Calculated properties

When the aqueous-phase reaction of F⁻ with Si(OH)$_{3}$-SiH$_{2}$F (Si cluster model) that breaks the Si-Si bond (3 additional explicit water molecules, 1 M etchant, associative mechanism) is calculated with ωB97M-V/SMD//B3LYP-D4 (remark: this method missed its lab check), the gas-phase electronic part of the Gibbs energy barrier at 25 °C is -127.7 kJ/mol, the continuum solvation part of the Gibbs energy barrier at 25 °C is 106.2 kJ/mol, the zero-point part of the Gibbs energy barrier at 25 °C is 10.1 kJ/mol, the thermal enthalpy part of the Gibbs energy barrier at 25 °C is -2.4 kJ/mol and the entropic (-TΔS) part of the Gibbs energy barrier at 25 °C is 57.8 kJ/mol. We ran harmonic transition-state theory on rev-vdW-DF2 on the reaction MoBr4* → MoBr3* + Br* on Si-terminated tetragonal MoSi2(112) precovered with 4.0 N(CH3)2 per nm² (1.24 nm² cell) (remark: this method missed its lab check on clean surfaces' barriers; the surface itself rearranges; the layer rearranges into a higher form than its reference, and a lower one may exist; the path may rise further; only an estimate, as no saddle converged; may be too fast, as any rise to the separated fragments isn't counted) and found that its log10 of the reaction probability per collision from the gas (300 °C, if the layer doesn't block it) is -10.7. We ran PBEsol on rescaled r2SCAN geometries on an unsupported Ø 2.53 nm nanowire with [100] axial orientation, made of scandium trialuminide (#221) (120 atoms per unit cell, composition Al$_{90}$Sc$_{30}$) (remark: not checked against measurements) and found that its excess energy over the bulk crystal (0 K) is 0.278 eV/atom and its excess energy per nominal surface area (0 K) is 1.66 J/m². When N on Si's site near the interface of SiO2 on Si(001) (model 2) (distance from interface 1 into the Si: 8.3 Å) is calculated with HISS (remark: one site in one model; the same calculation in HSE06 missed its lab check), the transition level above valence band of Si (+1/0) is 0.45 eV and the transition level above valence band of Si (0/-1) is 1.21 eV. When gaseous Ta(NtBu)(OH)3 (name: (tert-butylimido)trihydroxotantalum) is calculated with G0W0@ωB97X-D3(BJ)//ωB97X-D3(BJ) (remark: not checked against measurements), the binding energy of occupied level 7 (counted from the highest, with levels of like energy grouped) is 13.2 eV, the binding energy of occupied level 8 (counted from the highest, with levels of like energy grouped) is 13.9 eV, the binding energy of occupied level 9 (counted from the highest, with levels of like energy grouped) is 15.2 eV, the binding energy of occupied level 10 (counted from the highest, with levels of like energy grouped) is 15.4 eV, the binding energy of occupied level 11 (counted from the highest, with levels of like energy grouped) is 16.8 eV and the binding energy of occupied level 12 (counted from the highest, with levels of like energy grouped) is 17.7 eV. We ran PBEsol on rescaled r2SCAN geometries on interstitial Br in Ni3Al (Pm-3m) (most stable site, Br next to 6 Ni, host Ni displaced off the lattice sites, Br taken from HBr with release of H2) (remark: not checked against measurements; run without spin, though r2SCAN would give the crystal moments; the small cell strains the interstitial, raising its energy) and found that its solution energy (without zero-point energy) is 5.59 eV and its solution energy (with zero-point energy from r2SCAN) is 5.61 eV. When vacancy-mediated migration of osmium in ruthenium monosilicide (#221) (substituting for Ru, as a complex with a vacant Ru site) is calculated with PBEsol on r2SCAN geometries (remark: not checked against measurements; sensitive to the numerical settings; activation energies built on it missed their lab check), the migration barrier (in all three dimensions) is 4.59 eV and the top of the highest hop in which the guest moves (above the lowest guest-vacancy pair) is 4.59 eV. We ran HSE06 ΔSCF on r2SCAN geometries on a defect pair of a silicon atom occupying an aluminum lattice site and a silicon atom occupying an aluminum lattice site in aluminum nitride (charge 0, atom: Si with 4 N at 1.71 to 1.80 Å, part of the defect) (remark: such values missed their lab check; the frozen core may make Si's shifts 10 to 20% too large) and found that its core-level Si 2p binding-energy shift (relative to Si on Al's site at charge +1) is -0.88 eV.